crystal; space group; case; theory; remark; result
La₃B₂N₄; Immm; r2SCAN-relaxed structure, a < b < c; r²SCAN + Boltzmann transport with a constant mean free path; "this method missed its lab check; a component's sign depends on the scattering that is assumed; so anisotropic that a polycrystal's value can lie far from the mean"; "ordinary low-field Hall coefficient RH for B ∥ a at 295 K (negative for electrons) -22.4 ×10⁻¹⁰ m³/C; initial slope dρ_H/dB of the ordinary Hall resistivity for B ∥ b at 295 K (negative if electron-like) 7.58 ×10⁻¹⁰ m³/C; ordinary Hall coefficient R0 in the low-field limit (T = 295 K, H ∥ c, negative for electrons) 3.98 ×10⁻¹⁰ m³/C; orientationally averaged weak-field ordinary Hall coefficient at 295 K -3.61 ×10⁻¹⁰ m³/C"
Ta₂Si; I4/mcm; -; r²SCAN + Boltzmann transport with electron-phonon scattering; this method missed its lab check on Hall coefficients for a constant mean free path; "ordinary low-field Hall coefficient RH for B ∥ a at 295 K (negative for electrons) -3.30 ×10⁻¹⁰ m³/C; ordinary Hall coefficient R0 in the low-field limit (T = 295 K, H ∥ c, negative for electrons) -10.2 ×10⁻¹⁰ m³/C; orientationally averaged weak-field ordinary Hall coefficient at 295 K -5.59 ×10⁻¹⁰ m³/C; lattice-scattering-limited Hall mobility at 295 K based on averages over directions 15 cm2/V·s"
Zr₅Pb₃Te; P6₃/mcm; r²SCAN geometry; PBEsol + Boltzmann transport with a constant relaxation time; the same calculation in r2SCAN missed its lab check on Hall coefficients for a constant mean free path; "ordinary low-field Hall coefficient RH for B ∥ a at 295 K (negative for electrons) 24.3 ×10⁻¹⁰ m³/C; ordinary Hall coefficient R0 in the low-field limit (T = 295 K, H ∥ c, negative for electrons) -16.9 ×10⁻¹⁰ m³/C; orientationally averaged weak-field ordinary Hall coefficient at 295 K 10.5 ×10⁻¹⁰ m³/C"
YRu₂Ge₂; I4/mmm; r²SCAN geometry; LAK + Boltzmann transport with a constant mean free path; the same calculation in r2SCAN missed its lab check; "ordinary low-field Hall coefficient RH for B ∥ a at 295 K (negative for electrons) 2.37 ×10⁻¹⁰ m³/C; ordinary Hall coefficient R0 in the low-field limit (T = 295 K, H ∥ c, negative for electrons) 0.684 ×10⁻¹⁰ m³/C; orientationally averaged weak-field ordinary Hall coefficient at 295 K 1.81 ×10⁻¹⁰ m³/C"
Rh₅Ge₃; Pbam; geometry optimized at the r²SCAN level, axis convention c < a < b; HSE06 + Boltzmann transport with a constant mean free path; "the same calculation in r2SCAN missed its lab check; a component's sign depends on the scattering that is assumed"; "ordinary low-field Hall coefficient RH for B ∥ a at 295 K (negative for electrons) 0.639 ×10⁻¹⁰ m³/C; initial slope dρ_H/dB of the ordinary Hall resistivity for B ∥ b at 295 K (negative if electron-like) 1.70 ×10⁻¹⁰ m³/C; ordinary Hall coefficient R0 in the low-field limit (T = 295 K, H ∥ c, negative for electrons) -0.153 ×10⁻¹⁰ m³/C; orientationally averaged weak-field ordinary Hall coefficient at 295 K 0.729 ×10⁻¹⁰ m³/C"
pyrite-type PdSb₂; -; r²SCAN geometry; LAK + Boltzmann transport with a constant relaxation time; the same calculation in r2SCAN missed its lab check on Hall coefficients for a constant mean free path; weak-field ordinary Hall coefficient at 295 K 0.567 ×10⁻¹⁰ m³/C
CaCu₂Sn₂; C2/m; r2SCAN-relaxed structure, b < c < a; PBEsol + Boltzmann transport with a constant mean free path; the same calculation in r2SCAN missed its lab check; orientationally averaged weak-field ordinary Hall coefficient at 295 K 2.27 ×10⁻¹⁰ m³/C
NaAuIn₂; Cmcm; r2SCAN-optimized geometry with lattice parameters a < c < b; PBEsol + Boltzmann transport with a constant mean free path; "the same calculation in r2SCAN missed its lab check; the mean Hall coefficient's sign depends on the scattering that is assumed"; "ordinary low-field Hall coefficient RH for B ∥ a at 295 K (negative for electrons) -1.54 ×10⁻¹⁰ m³/C; initial slope dρ_H/dB of the ordinary Hall resistivity for B ∥ b at 295 K (negative if electron-like) 1.95 ×10⁻¹⁰ m³/C; ordinary Hall coefficient R0 in the low-field limit (T = 295 K, H ∥ c, negative for electrons) 1.57 ×10⁻¹⁰ m³/C; orientationally averaged weak-field ordinary Hall coefficient at 295 K 0.661 ×10⁻¹⁰ m³/C"
Lu₃Ir; Pnma; geometry optimized at the r²SCAN level, axis convention c < a < b; PBEsol + Boltzmann transport with a constant mean free path; "the same calculation in r2SCAN missed its lab check; the mean Hall coefficient's sign depends on the scattering that is assumed"; "ordinary low-field Hall coefficient RH for B ∥ a at 295 K (negative for electrons) -4.64 ×10⁻¹⁰ m³/C; initial slope dρ_H/dB of the ordinary Hall resistivity for B ∥ b at 295 K (negative if electron-like) 1.21 ×10⁻¹⁰ m³/C; ordinary Hall coefficient R0 in the low-field limit (T = 295 K, H ∥ c, negative for electrons) -2.08 ×10⁻¹⁰ m³/C; orientationally averaged weak-field ordinary Hall coefficient at 295 K -1.84 ×10⁻¹⁰ m³/C"
AgAuZn₂; Fm3̄m; r²SCAN geometry; PBEsol + Boltzmann transport with a constant mean free path; the same calculation in r2SCAN missed its lab check; weak-field ordinary Hall coefficient at 295 K 0.507 ×10⁻¹⁰ m³/C
YCu2Sn2; P4/nmm; r2SCAN structure; HSE06 + Boltzmann transport with a constant mean free path; the same calculation in r2SCAN missed its lab check; "ordinary low-field Hall coefficient RH for B ∥ a at 295 K (negative for electrons) 1.70 ×10⁻¹⁰ m³/C; ordinary Hall coefficient R0 in the low-field limit (T = 295 K, H ∥ c, negative for electrons) 3.03 ×10⁻¹⁰ m³/C; orientationally averaged weak-field ordinary Hall coefficient at 295 K 2.14 ×10⁻¹⁰ m³/C"
Ta₃Ni₂Si; Fd3̄m; r²SCAN geometry; HSE06 + Boltzmann transport with a constant relaxation time; "the same calculation in r2SCAN missed its lab check on Hall coefficients for a constant mean free path; the mean Hall coefficient's sign depends on the scattering that is assumed"; weak-field ordinary Hall coefficient at 295 K 8.28 ×10⁻¹⁰ m³/C
LaIr₂Ge₂; P4/nmm; r²SCAN geometry; r²SCAN + Boltzmann transport with a constant relaxation time; "this method missed its lab check on Hall coefficients for a constant mean free path; a component's sign depends on the scattering that is assumed; so anisotropic that a polycrystal's value can lie far from the mean"; "ordinary low-field Hall coefficient RH for B ∥ a at 295 K (negative for electrons) 5.58 ×10⁻¹⁰ m³/C; ordinary Hall coefficient R0 in the low-field limit (T = 295 K, H ∥ c, negative for electrons) -0.054 ×10⁻¹⁰ m³/C; orientationally averaged weak-field ordinary Hall coefficient at 295 K 3.70 ×10⁻¹⁰ m³/C"
L21 LaAg₂In; -; r²SCAN geometry; r²SCAN + Boltzmann transport with a constant mean free path; "this method missed its lab check; the lattice has imaginary phonons at 295 K in one or more functionals"; weak-field ordinary Hall coefficient at 295 K 3.83 ×10⁻¹⁰ m³/C
rock salt LuS; -; r²SCAN geometry; PBEsol + Boltzmann transport with a constant mean free path; the same calculation in r2SCAN missed its lab check; weak-field ordinary Hall coefficient at 295 K -1.83 ×10⁻¹⁰ m³/C
LiRh₃; Imm2; r2SCAN-optimized geometry with lattice parameters a < c < b; HSE06 + Boltzmann transport with a constant relaxation time; "the same calculation in r2SCAN missed its lab check on Hall coefficients for a constant mean free path; so anisotropic that a polycrystal's value can lie far from the mean"; "ordinary low-field Hall coefficient RH for B ∥ a at 295 K (negative for electrons) 0.392 ×10⁻¹⁰ m³/C; initial slope dρ_H/dB of the ordinary Hall resistivity for B ∥ b at 295 K (negative if electron-like) 0.831 ×10⁻¹⁰ m³/C; ordinary Hall coefficient R0 in the low-field limit (T = 295 K, H ∥ c, negative for electrons) 1.09 ×10⁻¹⁰ m³/C; orientationally averaged weak-field ordinary Hall coefficient at 295 K 0.771 ×10⁻¹⁰ m³/C"
CaCoSi; P4/nmm; r²SCAN geometry; r²SCAN + Boltzmann transport with a constant relaxation time; "this method missed its lab check on Hall coefficients for a constant mean free path; without dispersion, so weakly bound layers or chains may lie too far apart"; "ordinary low-field Hall coefficient RH for B ∥ a at 295 K (negative for electrons) 2.35 ×10⁻¹⁰ m³/C; ordinary Hall coefficient R0 in the low-field limit (T = 295 K, H ∥ c, negative for electrons) 2.53 ×10⁻¹⁰ m³/C; orientationally averaged weak-field ordinary Hall coefficient at 295 K 2.41 ×10⁻¹⁰ m³/C"
LuAgSn; P-62m; r2SCAN structure; LAK + Boltzmann transport with a constant relaxation time; "the same calculation in r2SCAN missed its lab check on Hall coefficients for a constant mean free path; so anisotropic that a polycrystal's value can lie far from the mean"; "ordinary low-field Hall coefficient RH for B ∥ a at 295 K (negative for electrons) -21.3 ×10⁻¹⁰ m³/C; ordinary Hall coefficient R0 in the low-field limit (T = 295 K, H ∥ c, negative for electrons) 77.5 ×10⁻¹⁰ m³/C; orientationally averaged weak-field ordinary Hall coefficient at 295 K 11.7 ×10⁻¹⁰ m³/C"
La₂Ni₅C₃; P4/mbm; r²SCAN geometry; PBEsol + Boltzmann transport with a constant mean free path; the same calculation in r2SCAN missed its lab check; "ordinary low-field Hall coefficient RH for B ∥ a at 295 K (negative for electrons) 16.7 ×10⁻¹⁰ m³/C; ordinary Hall coefficient R0 in the low-field limit (T = 295 K, H ∥ c, negative for electrons) 39.1 ×10⁻¹⁰ m³/C; orientationally averaged weak-field ordinary Hall coefficient at 295 K 24.2 ×10⁻¹⁰ m³/C"
potarite (PdHg); P4/mmm; r2SCAN structure; r²SCAN + Boltzmann transport with a constant relaxation time; this method missed its lab check on Hall coefficients for a constant mean free path; "ordinary low-field Hall coefficient RH for B ∥ a at 295 K (negative for electrons) -0.653 ×10⁻¹⁰ m³/C; ordinary Hall coefficient R0 in the low-field limit (T = 295 K, H ∥ c, negative for electrons) 0.908 ×10⁻¹⁰ m³/C; orientationally averaged weak-field ordinary Hall coefficient at 295 K -0.133 ×10⁻¹⁰ m³/C"
Zr₃Rh₅; Cmcm; r2SCAN-relaxed structure, b < c < a; LAK + Boltzmann transport with a constant mean free path; "the same calculation in r2SCAN missed its lab check; a component's sign depends on the scattering that is assumed"; "ordinary low-field Hall coefficient RH for B ∥ a at 295 K (negative for electrons) -0.249 ×10⁻¹⁰ m³/C; initial slope dρ_H/dB of the ordinary Hall resistivity for B ∥ b at 295 K (negative if electron-like) 0.327 ×10⁻¹⁰ m³/C; ordinary Hall coefficient R0 in the low-field limit (T = 295 K, H ∥ c, negative for electrons) 1.13 ×10⁻¹⁰ m³/C; orientationally averaged weak-field ordinary Hall coefficient at 295 K 0.403 ×10⁻¹⁰ m³/C"
Pd3Ga7; Im-3m; r2SCAN structure; r²SCAN + Boltzmann transport with a constant relaxation time; "this method missed its lab check on Hall coefficients for a constant mean free path; the mean Hall coefficient's sign depends on the scattering that is assumed"; weak-field ordinary Hall coefficient at 295 K -0.715 ×10⁻¹⁰ m³/C
Au₃Cd₅; I4/mcm; r²SCAN geometry; PBEsol + Boltzmann transport with a constant relaxation time; the same calculation in r2SCAN missed its lab check on Hall coefficients for a constant mean free path; "ordinary low-field Hall coefficient RH for B ∥ a at 295 K (negative for electrons) -4.33 ×10⁻¹⁰ m³/C; ordinary Hall coefficient R0 in the low-field limit (T = 295 K, H ∥ c, negative for electrons) -7.75 ×10⁻¹⁰ m³/C; orientationally averaged weak-field ordinary Hall coefficient at 295 K -5.47 ×10⁻¹⁰ m³/C"
Zr₃Ga₅; Cmcm; crystal structure from r2SCAN, cell edges b, a, c in order of increasing length; r²SCAN with spin–orbit coupling + Boltzmann transport with a constant mean free path; the same calculation in r2SCAN missed its lab check; "ordinary low-field Hall coefficient RH for B ∥ a at 295 K (negative for electrons) 9.29 ×10⁻¹⁰ m³/C; initial slope dρ_H/dB of the ordinary Hall resistivity for B ∥ b at 295 K (negative if electron-like) 5.41 ×10⁻¹⁰ m³/C; ordinary Hall coefficient R0 in the low-field limit (T = 295 K, H ∥ c, negative for electrons) 4.17 ×10⁻¹⁰ m³/C; orientationally averaged weak-field ordinary Hall coefficient at 295 K 6.29 ×10⁻¹⁰ m³/C"